Crystal & Space group & System & Theory & Result \\
\hline
Mg2NiIn8 & P4/mmm & neutral Mg vacancy, 33-atom cell & LDA & electronic density of states near the Fermi level (within about 0.4 eV) 0.418 states/eV per atom \\
BeO & P42/mnm & Pt substituting for Be, 12.5% Pt & HSE06 & calculated HOMO-LUMO energy gap ΔEHL 2.024 eV; total spin magnetic moment of the cell 2 μ_B; largest single-site spin moment (m_max) 1.252 μ_B \\